Calculated properties

Sn diffusion in bulk Ru by r2SCAN meta-GGA (remark: this method missed its lab check) -> migration barrier of the pair of substitutional Sn and a vacancy on Ru sites 2.53 eV